At the PET-OMAD-S+D3(BJ) (machine-learned potential) level, Cd₂Zn₂S₃Te (R3m, rhombohedral) shows a formation energy from the elements of -0.58 eV per atom.

According to r2SCAN, V₂PdCuS₄ (P-3m1, trigonal) has a formation energy from the elements of -0.83 eV per atom.

According to r2SCAN+SOC, ScTi₃Ag₄ (I4mm, tetragonal) has a formation energy from the elements of -0.06 eV per atom.

According to HSE06, Sr₂Bi₂O₂S₃ (C2/m, monoclinic) has a formation energy from the elements of -1.58 eV per atom.

At the r2SCAN level, Be₅Sc (P6/mmm, hexagonal) shows a formation energy from the elements of -0.22 eV per atom.

According to RPA@r2SCAN, Zr₂N (Pnnm, orthorhombic) has a formation energy from the elements of -1.30 eV per atom.

According to r2SCAN+rVV10, Sr₂AlNbO₆ (P4/mmm, tetragonal) has a formation energy from the elements of -3.30 eV per atom.

According to LDA, RbLaO₂ (P6₃/mmc, hexagonal) (remark: doubtful: it includes the strain energy of another functional's geometry) has a formation energy from the elements of -2.93 eV per atom.

According to PBEsol, TaRhNi2 (P4/mmm) has a formation energy from the elements of -0.47 eV per atom.

At the PET-OMAD-S (machine-learned potential) level, Cd2Hg4STe5 (P3m1) shows a formation energy from the elements of -0.21 eV per atom.

According to MS1, HfNiCuIn (F-43m, cubic) has a formation energy from the elements of -0.36 eV per atom.

According to r2SCAN-L, Ta₂NbIr (P4/mmm, tetragonal) has a formation energy from the elements of -0.38 eV per atom.

At the PBEsol level, Ba3GeS5 (P-43m) shows a formation energy from the elements of -1.58 eV per atom.

At the TPSS level, RbNaCdTe2 (I-4m2) shows a formation energy from the elements of -0.82 eV per atom.

At the WC level, ScAlIn (F-43m, cubic) shows a formation energy from the elements of -0.16 eV per atom.

At the MACE-MPA-0 (machine-learned potential) level, Hf₃TiCN₃ (Pmmm, orthorhombic) shows a formation energy from the elements of -1.64 eV per atom.

According to PBEsol, YWO₄ (Cmmm, orthorhombic) has a formation energy from the elements of -2.66 eV per atom.

At the PET-MAD-S 1.6 (machine-learned potential) level, Al5N3P2 (R3m) shows a formation energy from the elements of -0.94 eV per atom.

According to AM05, BaIr₂As₂ (I4/mmm, tetragonal) has a formation energy from the elements of -0.64 eV per atom.

According to r2SCAN, YSi₂ (I4/mmm, tetragonal) has a formation energy from the elements of -0.26 eV per atom.

According to HSE06, Rb₂NaKH₄ (Cmmm, orthorhombic) has a formation energy from the elements of -0.15 eV per atom.

According to r2SCAN, LiCu₂VSe₄ (P-42m, tetragonal) has a formation energy from the elements of -0.76 eV per atom.

At the r2SCAN level, Mg2NbCu3 (P4/mmm) shows a formation energy from the elements of 0.01 eV per atom.

At the MS0 level, KNa₅H₄F₂ (Cmmm, orthorhombic) shows a formation energy from the elements of -1.11 eV per atom.

At the MS-PBEl level, NbRh₃Ge₂ (P4/mmm, tetragonal) shows a formation energy from the elements of -0.48 eV per atom.

At the r2SCAN+SOC level, K₃NaN₄Br₂ (Cm, monoclinic) (remark: doubtful: it includes the strain energy of another functional's geometry) shows a formation energy from the elements of -0.86 eV per atom.

At the SevenNet-0 (machine-learned potential) level, CdZrPbO₅ (P-1, triclinic) shows a formation energy from the elements of -1.80 eV per atom.

According to HSE06, Rh3PdGa2 (P2/m) has a formation energy from the elements of -0.62 eV per atom.

At the r2SCAN level, LaY₂CuO₆ (Pm, monoclinic) shows a formation energy from the elements of -3.00 eV per atom.

According to HSE06, Sr₂PdPtGe₆ (Amm2, orthorhombic) has a formation energy from the elements of -0.62 eV per atom.

According to HSE06, Nb₃Fe (Fm-3m, cubic) (remark: doubtful: a missing or small moment may come from starting with too little spin, or none) has a formation energy from the elements of 0.35 eV per atom.

According to PET-OMat-S (machine-learned potential), ZnFeSb (P4/nmm) has a formation energy from the elements of 0.00 eV per atom.